Computed values

DFT-PBEsol run on orthorhombic CeRhCoSnSi (Imm2) finished: density of states within about 0.2 eV of the Fermi level = 1.530 states/eV per atom, largest spin moment on one atom = 0.001 μB
SCAN run on trigonal RaIrPtSe6 (P312) finished: density of states within about 0.2 eV of the Fermi level = 0.764 states/eV per atom
DFT-PBEsol run on orthorhombic Y2NiGe6 (Amm2) (remark: doubtful: the k-mesh, or the interpolation on it, may be too coarse) finished: density of states within about 0.2 eV of the Fermi level = 0.257 states/eV per atom
DFT (r2SCAN) run on hexagonal Sc3Zr3MnSb2 (P-62m), at 1 GPa finished: density of states within about 0.2 eV of the Fermi level = 0.864 states/eV per atom, spin polarisation near the Fermi level = 29.64 %, largest spin moment on one atom = 2.240 μB
DFT-PBEsol run on AuGe4 (Ccce) finished: density of states within about 0.2 eV of the Fermi level = 0.381 states/eV per atom
SOGGA run on cubic Ni7Sn (Fm-3m) finished: density of states within about 0.2 eV of the Fermi level = 1.408 states/eV per atom, spin polarisation near the Fermi level = -61.41 %, largest spin moment on one atom = 0.585 μB
DFT (r2SCAN) run on orthorhombic YFeC2 (Amm2) finished: density of states within about 0.2 eV of the Fermi level = 0.439 states/eV per atom, mean Fermi velocity = 2.968 10⁵ m/s, spin polarisation near the Fermi level = -46.60 %, largest spin moment on one atom = 1.934 μB
DFT-PBEsol run on orthorhombic Ti5Pt (Cmmm), uniaxial ε_[010] = +3%, ε⊥ = 0 finished: density of states within about 0.2 eV of the Fermi level = 1.264 states/eV per atom, energy relative to the unstrained cell = 7.505 meV/atom, uniaxial stress, positive in tension = 5.787 GPa
HSE12s+SOC run on Ta2AlC MAX phase, at 15 GPa finished: density of states within about 0.2 eV of the Fermi level = 0.273 states/eV per atom
vdW-DF-cx run on monoclinic Pd4Co3Sn2 (C2/m) finished: density of states within about 0.2 eV of the Fermi level = 1.080 states/eV per atom, spin polarisation near the Fermi level = -61.94 %, largest spin moment on one atom = 1.569 μB
DFT (LDA) run on trigonal Fe3CoPdMn (P3m1) finished: density of states within about 0.2 eV of the Fermi level = 1.287 states/eV per atom, spin polarisation near the Fermi level = -25.26 %, largest spin moment on one atom = 3.103 μB
DFT (r2SCAN) run on In2AlAs3 (I4/mmm), on the lattice of In2GaAs3 finished: density of states within about 0.2 eV of the Fermi level = 0.478 states/eV per atom